Calculated properties

RPBE run on interstitial O at the asymmetric 86° grain boundary (8 -9 1 5)/(4 -3 -1 -15) in hcp Ru, site ranked 42 of 143 from the most stable by a learned potential, 0.97 solute atoms per nm² (remark: not checked against measurements) finished: segregation energy vs. lowest-energy bulk site in Ru (E_seg < 0: bound) = -1.58 eV
a collision-limit estimate on ωB97M-V//PBE0-D3(BJ) run on gas-phase reaction Te(nPr)Cl → TeCl + nPr (remark: not checked against measurements; spin-orbit coupling is treated only roughly) finished: maximum possible log10 k∞ at 200 °C, k∞ in s⁻¹ = -4.9, maximum possible log10 k∞ at 300 °C, k∞ in s⁻¹ = -0.8, maximum possible log10 k∞ at 400 °C, k∞ in s⁻¹ = 2.1
LAK on r²SCAN geometries run on amorphous indium zinc oxide with an atomic In:Zn ratio of 1:2, O atom (bonded to 3 In; to 3 In and 1 Zn without the defect; 2.38 Å from the defect) at interstitial H (charge -1; as a hydroxyl; nearest metals Zn at 2.5 Å, Zn at 2.5 Å, Zn at 2.6 Å, Zn at 2.6 Å and In at 2.7 Å) (remark: such values missed their lab check; a learned potential made the glass; it may ionize in a larger cell; metals trap two of the electrons, and in HSE06 such forms are almost never as stable as charge +1) finished: ¹⁷O QCC (C_Q) = 2.93 MHz
HSE run on monoclinic hafnium(IV) oxide, substitutional Ti on the Hf site, q = +1, S = 1/2, approximately C1 symmetry finished: spin population summed over all Hf atoms = -0.03 electrons, spin population summed over all O atoms = 1.06 electrons, spin population summed over all Ti atoms = -0.03 electrons
GGA-PBEsol run on cubic trimolybdenum silicide in No. 223, substitutional P on the Mo site (remark: not checked against measurements) finished: formation energy above that of the most favorable P site, at the Mo-rich extreme where the formation energy of a native defect falls to zero = 3.18 eV, formation energy above that of the most favorable P site, at the Si-rich extreme where the formation energy of a native defect falls to zero = 0.00 eV, formation energy relative to the most stable P site, at the midpoint of the chemical potential range = 1.32 eV
HSE06 at r²SCAN's lattice run on c-elemental silicon, complex formed by the O interstitial and the O interstitial, charge 0, Cs symmetry, local vibrational mode: the highest of 4, an asymmetric Si-O-Si stretch finished: harmonic mode frequency ω (64-site supercell, Brillouin zone sampled at one point) = 1063 1/cm
HSE run on cubic carbon in No. 227, Ru interstitial (remark: a lower state may be missing; this method missed its lab check) finished: most positive stable charge state = 2 e, lowest thermodynamically stable charge state = -1 e
rev-vdW-DF2 run on cyclo-CH(SiCl3)CHCHCHCH/CoSi(100) (Co/Si termination) finished: change in zero-point vibrational energy (ZPVE) upon adsorption = 0.01 eV, net charge of the adsorbed species by Bader analysis = -0.30 e, work-function difference between the surface with and without the adsorbate, one adsorbate per 1.17 nm² = -0.41 eV, highest harmonic vibrational frequency of the adsorbate = 3118 1/cm
r²SCAN run on cubic titanium(III) nitride in No. 225, compressive loading in the [110] direction, uniaxial stress state (remark: past the first instability in r2SCAN) finished: stored elastic energy at 20% strain in compression = 772.3 meV atom⁻¹, stored elastic energy at 22% strain in compression = 948.6 meV atom⁻¹, stored elastic energy at 23% strain in compression = 1040.4 meV atom⁻¹, stored elastic energy at 23.5% strain in compression = 1087.2 meV atom⁻¹, stored elastic energy at 24% strain in compression = 1134.8 meV atom⁻¹, stored elastic energy at 25.1% strain in compression = 1239.0 meV atom⁻¹
ωB97X-D3(BJ) run on gaseous As(OEt)2, name: diethoxoarsenic finished: center-to-ligand As-O separation = 1.776 Å, θ(O–As–O) = 100 deg
r²SCAN+rVV10 run on short-circuited metal-ferroelectric-metal capacitor of P4mm BaTiO3(001) with VO2-terminated SrVO3(001) as the metal, 17 cation planes thick, ending in BaO, cubic perovskite SrVO3 strained to fit the film, abrupt single-domain model, at the interface that the polarization points toward (remark: not checked against measurements) finished: Ba(film)–V(electrode) contacts per unit interface area = 25.4 per nm², minimum distance between Ba in the film and V in the electrode = 3.43 Å, average contact length d_avg from barium in the film to vanadium in the electrode = 3.43 Å, Ba(film)–Sr(electrode) contacts per unit interface area = 6.4 per nm², minimum distance between Ba in the film and Sr in the electrode = 3.83 Å, average contact length d_avg from barium in the film to strontium in the electrode = 3.83 Å
LDA run on rs-Zn0.67Mg0.33O doped with 4.17 cat.% Na and compensated by V_O on 2.08% of the O sites, fully relaxed, single Zn30Mg16Na2O47 SQS (remark: not checked against measurements) finished: a-axis lattice constant = 4.204 Å
CCSD(T)-corrected RPA+rSE//r²SCAN+rVV10 run on pyridine adsorbed on amorphous SiO2 with 4.1 OH per nm², adsorbed as the whole molecule, 0.69 per square nanometre (remark: this method missed its lab check; one small patch, and a learned potential made the glass; the surface is metastable, as it has a lower form) finished: ΔE_ads (negative means binding) = -1.07 eV
LAK on r²SCAN geometries run on amorphous indium gallium oxide with an atomic In:Ga ratio of 1:5, O atom (bonded to 1 In and 2 Ga; 3.82 Å from the defect) at an O vacancy (charge 0; the missing O was bonded to 2 In and 2 Ga; nearest metals In at 2.0 Å, In at 2.0 Å, Ga at 2.1 Å, Ga at 2.5 Å and Ga at 3.1 Å) (remark: such values missed their lab check; a learned potential made the glass) finished: ¹⁷O QCC (C_Q) = 5.02 MHz
RPBE run on D022 HfGa3 (remark: not checked against measurements) finished: squared Drude plasma frequency (ħω_p)² along a = 29.4 eV², (ħω_p,c)² = 23.9 eV²
r²SCAN+rVV10 run on amorphous SiBCN with 8 at.% H (Si28B24N54C8H10 model), one triplet O2 molecule, at rest in the lowest-energy site of one cell, centered 2.66 Å from the nearest atom of the pristine glass, shortest contact O–H 2.27 Å (remark: the glass is a bond-switching model; the search can miss sites where the gas takes an electron or reacts; another electronic state may be lower; a lower site may be missing) finished: harmonic wavenumber ν̃ of the highest-frequency guest mode in a rigid glass matrix = 1380 1/cm, harmonic vibrational frequency of the guest's 2nd highest mode with the glass atoms frozen = 120 1/cm, harmonic vibrational frequency of the guest's 3rd highest mode with the glass atoms frozen = 80 1/cm, harmonic vibrational frequency of the guest's 4th highest mode with the glass atoms frozen = 70 1/cm, harmonic vibrational frequency of the guest's 5th highest mode with the glass atoms frozen = 50 1/cm, harmonic vibrational frequency of the guest's 6th highest mode with the glass atoms frozen = 50 1/cm
binary-encounter-Bethe (BEB) theory on Hartree-Fock orbitals with an ωB97M-V threshold run on gaseous InH2(PH3), name: dihydrido(phosphine)indium (remark: not checked against measurements) finished: ionization rate constant Kiz for Maxwellian electrons at Te = 2 eV = 1.1e-15 m³/s, ionization rate constant Kiz for Maxwellian electrons at Te = 3 eV = 5.3e-15 m³/s, ionization rate constant Kiz for Maxwellian electrons at Te = 5 eV = 2.3e-14 m³/s, ionization rate constant Kiz for Maxwellian electrons at Te = 10 eV = 8.9e-14 m³/s
r²SCAN+rVV10 run on a 5-atom Ru cluster on Ir(111), unreacted with the surface (remark: this method missed its lab check) finished: energy of the heaped or upright form less the flat-lying form = 0.74 eV
GGA-PBEsol run on nonpolar orthorhombic Pbcn HfO2 co-doped with 12.5 cat.% Gd and 6.25 cat.% Ti and charge-compensated by vacancies on 3.12% of the oxygen sites, fully relaxed, single Hf26Gd4Ti2O62 SQS (remark: not checked against measurements; the polar phase is strongly distorted) finished: energy referenced to the polar Pca21 structure = 104.2 meV per formula unit
r²SCAN run on Ca-doped, O-deficient Pca2_1 ZrO2 with Ca on 3.12% of cation sites and O vacancies on 1.56% (charge-compensating) plus 3.12% (uncompensated) of the O sites, fully relaxed, single Zr31CaO61 SQS (remark: not checked against measurements) finished: calculated energy gap (counting any defect levels) = 1.52 eV
GGA-PBEsol run on sinoite (disilicon dinitride oxide), diffusion of interstitial Sn, path: the lowest for long-range travel along one line, charge 0 (remark: not checked against measurements) finished: diffusion barrier = 1.08 eV, migration volume (positive if pressure raises the barrier) = 11.7 Å3, slope of migration energy vs. tensile biaxial strain in the (001) plane = -134 meV/%, strain coefficient of the migration energy under uniaxial tension along [100] = 38 meV/%
optB88-vdW//rev-vdW-DF2 run on elementary step Si2H6* + Br* → SiH3SiH2* + HBr* on C49-phase TiSi2(021) with Si termination (axis order a < c < b) (remark: not checked against measurements) finished: energy of reaction with all species adsorbed separately = 0.69 eV
r²SCAN run on amorphous InGaZnO_x (In/Ga/Zn molar ratio 1/1/4), Zn atom (bonded to 4 O; 2.79 Å from the defect) at an O vacancy (charge 0; the missing O was bonded to 4 Zn; nearest metals Zn at 1.7 Å, Zn at 1.8 Å, Zn at 2.0 Å, Zn at 2.1 Å and Zn at 2.8 Å) (remark: not checked against measurements; a learned potential made the glass; with the core hole its sign may differ) finished: initial-state Zn 1s core-level shift (CLS) from the mean Zn binding energy in the defect-free film = 0.43 eV, initial-state zinc 1s core-electron binding energy minus that of the same atom without the defect = 0.12 eV
scalar-relativistic r²SCAN run on C–Cr pair (neutral atoms, isolated), interaction energy as a fraction of the bare internuclear repulsion, lowest state identified (remark: not checked against measurements) finished: interatomic screening function at 1.4 Å separation = -0.00137
HISS run on Si dangling-bond defect (one Ge, one O and one Si neighbor) after S addition near the boundary between HfO2/SiO2 and Si0.75Ge0.25(001) strained to the Si lattice parameter, 0.6 Å into the Si0.75Ge0.25 from interface 1, its upper (001) face against SiO2 (remark: one site in one model; a metastable level in HSE06; a lower structure may be missing; the same calculation in HSE06 missed its lab check) finished: 0/-1 CTL relative to the Si0.75Ge0.25 VBM = 0.39 eV
PBEsol ΔSCF on r²SCAN geometries run on zinc-blende indium monophosphide, P on the In site, charge +2, atom: In with 4 P at 2.54 to 2.68 Å, 4.1 Å from the defect (remark: such values missed their lab check, which had only other elements; one k-point can split like atoms by about 0.3 eV) finished: In 3d core-level shift (CLS) referenced to the ideal bulk crystal = 0.53 eV
ωB97M-V//ωB97X-D3(BJ) run on gas-phase dissociation Hnacnac → CH3NC(CH3)CHC(CH3)NH + CH3, parent molecule: N,N'-dimethyl-2,4-pentanediimine (enamine) (remark: not checked against measurements) finished: 0 K bond dissociation energy = 3.13 eV
LC-ωPBE-D3(BJ)/SMD//B3LYP-D4 run on cleavage of the Ge–Si bond by aqueous NH2O⁻ in the GeH2(SiH3)-SiH3 cluster model of SiGe, 3 extra explicit H2O, [etchant] = 1 M, direct route, no adduct (remark: this method missed its lab check; the change with temperature is unreliable; ωB97M-V's barriers for Ge and SiGe are far above those from measured etch rates) finished: lg(k/s⁻¹) per bond from Eyring theory at 80 °C and c(etchant) = 1 mol/L = -9.3
ωB97M-V//r²SCAN+rVV10 run on bulk ZnCl2 in Pna21, etch reaction ZnCl2(s) + CH3CN(g) → ZnCl2(CH3CN)(g) (remark: only r2SCAN+rVV10 has a lab check's verdict) finished: energy change of the overall reaction per etched atom = 0.94 eV
HSE06 on r²SCAN+rVV10 geometries run on α-PbO2-type TiO2 with 1 Be and 2 Sb both substituting for Ti per 8 formula units, relaxed to zero stress, lowest-energy configuration sampled (remark: the same calculation in r2SCAN+rVV10 missed its lab check; the rutile cell is partly reconstructed; the α-PbO2-type cell is partly reconstructed; these methods wrongly put other TiO2 phases below rutile; the α-PbO2-type cell's phonons weren't tested) finished: ΔE vs. rutile = 23.6 meV per formula unit
scalar-relativistic r²SCAN run on Be–Si pair (neutral atoms, isolated), lowest electronic state found, unrestricted calculation finished: ⟨S²⟩ value at R = 0.6 Å = 0.00, ⟨S²⟩ value at R = 0.7 Å = 0.00, ⟨S²⟩ value at R = 0.8 Å = 0.00, ⟨S²⟩ value at R = 0.9 Å = 0.00, ⟨S²⟩ value at R = 1 Å = 0.00, ⟨S²⟩ value at R = 1.1 Å = 0.00
r²SCAN run on amorphous indium zinc oxide with an atomic In:Zn ratio of 2:1, O atom (bonded to 3 In at 2.13 to 2.16 Å), defect-free, melt-quenched sample 2 (remark: such values missed their lab check; a learned potential made the glass) finished: ¹⁷O QCC (C_Q) = 5.01 MHz, electric-field-gradient (EFG) asymmetry η = 0.04